Computed values

[PBEsol] rock-salt TiC [Fm-3m]: ΔE_f = -0.93 eV atom⁻¹; vs lab value: formation enthalpy = -184.1 kJ/mol, or -0.954 eV/atom (298.15 K, oxygen bomb calorimetry)
[PET-MAD-S 1.6 (machine-learned potential)] NaAlGa [P4/nmm, No. 129]: ΔE_f = -0.13 eV atom⁻¹